[r²SCAN] In3CuRh2La3 in P-62m, (10-10)-oriented surface, t_film = 19.5 Å: average DOS within approximately ±0.2 eV of the Fermi level = 0.605 states/eV per atom
[HSE06] 3R-silver indium oxide, Ru on the Ag site, 1 of 7 replaced (remark: doubtful: differences from other cells or methods may come from unequal k-meshes, smearings or other settings): highest spin moment of any atom = 1.745 μB
[PBEsol] Pd2Te3 in R-3c, (10-11) surface, 5.8 Å film: work function φ = 4.85 eV
[SOGGA] gallium vanadate in Cmcm, (110)-oriented surface, t_film = 9.2 Å: electron affinity χ = 3.63 eV
[PBEsol] Sn3TeSe3 in P21/m, neutral antisite Se on the Sn sublattice (next to 4 Se and 2 Te), pure-element reservoirs, 28-atom supercell: defect formation energy = 1.00 eV
[HSE06] In3Pt2Y2 in C2/m, (001)-oriented surface, t_film = 13.6 Å: average DOS within approximately ±0.2 eV of the Fermi level = 0.455 states/eV per atom
[r²SCAN] AgCo3 in P-6m2, Zn on the Ag site, 1 of 9 replaced (remark: doubtful: the cells may differ in a second way, such as a distortion that only some of them made, so their differences needn't come from the stated change): average bond length at the dopant site (12 nearest neighbors) = 2.643 Å
[HSE06] Zr2Sb in I4/mmm, (100)-oriented surface, t_film = 6.1 Å: average DOS within approximately ±0.2 eV of the Fermi level = 1.028 states/eV per atom
[MS-B86bl] Zn2AgMg4Sr in R-3m, In on the Ag site, 1 of 4 replaced: average DOS within approximately ±0.4 eV of the Fermi level = 0.422 states/eV per atom
[HISS] NiCoFe3 in P4mm, (110)-oriented surface, t_film = 6.9 Å: computed Eg = 0.00 eV
[PET-MAD-S 1.6 (machine-learned potential)] Sc2ZrAl6 in P6/mmm, (10-10) surface, 13.3 Å film: surface energy γ = 1.32 J/m²
[PET-MAD-S 1.6 (machine-learned potential)] Ca3Pt7Cu2 in C2/m, neutral Ca vacancy (16-fold site), 36-atom cell, from the pure elements: defect formation energy = 3.53 eV
[PBEsol] La6BiSe5 in C2/m: Debye temperature from elastic constants = 243.5 K
[SCAN+rVV10] VWNb2S8 in Pmm2: average DOS within approximately ±0.4 eV of the Fermi level = 0.572 states/eV per atom
[HSE06] Hf3C2Sn in P63/mmc, neutral Sn vacancy, 36-atom cell, from the pure elements (remark: doubtful: it includes the strain energy of another functional's geometry): defect formation energy = 2.71 eV
[PBEsol] InLaMgSiO6 in I-4: maximum zone-centre vibrational frequency of the computational cell = 758.4 1/cm
[AM05] cubic BiRb3, (110)-oriented surface, t_film = 12.6 Å: computed direct gap Eg,dir = 0.307 eV
[HSE06] rhombohedral TaBiBa2O6, Y on the Ba site, 1 of 6 replaced (remark: doubtful: it includes the strain energy of another functional's geometry): substitution energy E_sub = 0.35 eV
[r²SCAN] BiMoF6 in R-3: me* = 0.83 m_0
[PBEsol] NiCo2B in C2, Fe on the Ni site, 1 of 8 replaced: substitution energy E_sub = -0.04 eV
[TASK] elpasolite-type K2LiFeF6 in Fm-3m, neutral Li-on-Fe antisite, 40-atom cell: cell spin magnetic moment = 13 μB, highest spin moment of any atom = 3.999 μB
[HSE06] CsCl-type cesium hydride, (110)-oriented surface, t_film = 15.8 Å (remark: doubtful: the cell, or its vacuum, may be too small for this result): computed Eg = 2.80 eV [expt.: CsH (Fm-3m): band gap = 4.4 eV (at zero pressure)]
[PBEsol] ordered Hf0.5Zr0.5Ge in Pmc21, Pb on the Ge site (next to 2 Ge, 4 Hf and 3 Zr), 1 of 16 replaced: substitution energy E_sub = 2.17 eV
[PBEsol] YMg2 in I41/amd, (001)-oriented surface, t_film = 6.9 Å: computed Eg = 0.00 eV
[r²SCAN] Co2YP2 in P4/nmm, (100)-oriented surface, t_film = 3.9 Å: work function φ = 3.83 eV
[r2SCAN+D3(BJ)] Ga2ZnGeO6 in P-3m1, neutral antisite Ga on the Zn sublattice, pure-element reservoirs, 40-atom supercell: defect formation energy = -1.00 eV
[r²SCAN] CoHf3Ge2 in Pnma, (100)-oriented surface, t_film = 5.3 Å: mean nearest-neighbor separation = 2.509 Å, slab thickness d between the centres of the outermost atoms = 5.297 Å, closest atom–atom distance = 2.377 Å
[r²SCAN] Nb5Si4 in P63/mcm: cell length a = 7.821 Å, c-axis length = 5.325 Å
[HSE06] NiHf2C in Cmcm, (110)-oriented surface, t_film = 16.4 Å (remark: doubtful: it includes the strain energy of another functional's geometry): surface energy γ = 2.71 J/m²
[LDA] ReWNb2Se8 in Pmm2, neutral Se vacancy defect (site 3 of 4), 24-atom host supercell: average DOS within approximately ±0.4 eV of the Fermi level = 0.536 states/eV per atom, cell spin magnetic moment = 0.005 μB, highest spin moment of any atom = 0.001 μB
[PBEsol] strontium pyroniobate in C2/m (remark: doubtful): mh* (harmonic average over directions) = 1.772 m_0
[r2SCAN+D3(BJ)-ATM] TiHf2S5Se, two-dimensional crystal: IP = 6.29 eV